We ran DFT (PBEsol) on LuTaN2O (Ima2) and found that its m_e* is 0.46 m_e.